{"formula": "Mg2SiGeP4", "sg": "I-4", "xc": "PBEsol", "mean electron effective mass [electron masses]": 0.39}
{"formula": "monoclinic ZnSiPAs", "sg": "Cc", "xc": "r2SCAN", "mean electron effective mass [electron masses]": 0.35}
{"formula": "orthorhombic SnGeSi2O8", "sg": "Immm", "xc": "WC", "mean electron effective mass [electron masses]": 0.31}
{"formula": "rhombohedral ZnHfO3", "sg": "R3c", "xc": "PBE", "mean electron effective mass [electron masses]": 0.39}
{"formula": "orthorhombic MgZnCd2O4", "sg": "Amm2", "xc": "SCAN", "mean electron effective mass [electron masses]": 0.19}
{"formula": "tetragonal B3P2As", "sg": "I-4m2", "xc": "GLLB-SC", "mean electron effective mass [electron masses]": 0.33}
{"formula": "K3NaTe2", "sg": "P-4m2", "xc": "SCAN", "mean electron effective mass [electron masses]": 0.29}
{"formula": "orthorhombic GeS", "sg": "Pnma", "xc": "vdW-DF-C09", "mean electron effective mass [electron masses]": 0.23}
{"formula": "orthorhombic Sb2Te3", "sg": "Pnma", "xc": "LDA", "mean electron effective mass [electron masses]": 0.20}
{"formula": "Al2SeS", "sg": "P63mc", "case": "sheet, 2 layers", "xc": "PBEsol+D3(BJ)", "remark": "doubtful", "mean electron effective mass [electron masses]": 0.49}
{"formula": "cubic Mg4SnSiO8", "sg": "F-43m", "xc": "r2SCAN+D3(BJ)-ATM", "mean electron effective mass [electron masses]": 0.36}
{"formula": "rhombohedral Sc8AlGaN10", "sg": "R-3m", "xc": "PBE", "remark": "doubtful: the gap is so narrow that the bands may be inverted", "mean electron effective mass [electron masses]": 0.29}
{"formula": "monoclinic YCl3", "sg": "C2/m", "case": "sheet, 2 layers", "xc": "LAK", "remark": "doubtful", "mean electron effective mass [electron masses]": 1.37}
{"formula": "MgAgAs-type LuNiSb", "xc": "PBEsol", "remark": "doubtful: the gap is so narrow that the bands may be inverted", "mean electron effective mass [electron masses]": 0.70}
{"formula": "cubic CsKAgBiI6", "sg": "F-43m", "xc": "PBEsol", "mean electron effective mass [electron masses]": 0.20}
{"formula": "Mg2TiGeO6", "sg": "R3", "xc": "PBEsol", "mean electron effective mass [electron masses]": 1.35}
{"formula": "BaSnO2", "sg": "P21/c", "xc": "PBEsol", "mean electron effective mass [electron masses]": 0.66}
{"formula": "tetragonal SrCa2F6", "sg": "I4/mmm", "xc": "PBEsol", "mean electron effective mass [electron masses]": 0.56}
{"formula": "rhombohedral Hf2ZnHgO6", "sg": "R3", "xc": "PBEsol", "mean electron effective mass [electron masses]": 0.35}
{"formula": "rhombohedral ordered In0.5Ga0.5Se", "sg": "R3m", "xc": "optB88-vdW", "mean electron effective mass [electron masses]": 0.07}
{"formula": "trigonal In3AlGa2P3As3", "sg": "P31m", "xc": "r2SCAN", "mean electron effective mass [electron masses]": 0.10}
{"formula": "α-MoTe2", "xc": "PBEsol", "mean electron effective mass [electron masses]": 0.49}
{"formula": "orthorhombic MgCdHgTe3", "sg": "Imm2", "xc": "LDA+U", "mean electron effective mass [electron masses]": 0.06}
{"formula": "monoclinic Bi3SbTe6", "sg": "Pm", "xc": "rev-vdW-DF2", "remark": "doubtful: the gap is so narrow that the bands may be inverted", "mean electron effective mass [electron masses]": 0.08}
{"formula": "Mg6Al2ScGaO12", "sg": "Pm", "xc": "PBEsol", "mean electron effective mass [electron masses]": 0.35}
{"formula": "rhombohedral BaSrNF", "sg": "R3m", "xc": "GLLB-SC", "mean electron effective mass [electron masses]": 0.72}
{"formula": "Ge5STe4", "sg": "Cm", "xc": "GLLB-SC", "mean electron effective mass [electron masses]": 0.24}
{"formula": "orthorhombic Cs3Rb2Ca2As3", "sg": "Imm2", "xc": "AM05", "remark": "doubtful: the gap is so narrow that the bands may be inverted", "mean electron effective mass [electron masses]": 0.18}
{"formula": "triclinic B3C6PN2", "sg": "P1", "xc": "PBE", "mean electron effective mass [electron masses]": 0.43}
{"formula": "As2S3", "sg": "P-1", "xc": "PBE+D3(BJ)", "mean electron effective mass [electron masses]": 0.62}
{"formula": "ScIn3O6", "sg": "R3", "xc": "WC", "mean electron effective mass [electron masses]": 0.25}
{"formula": "MgGe5O6", "sg": "Pmm2", "xc": "r2SCAN", "mean electron effective mass [electron masses]": 0.45}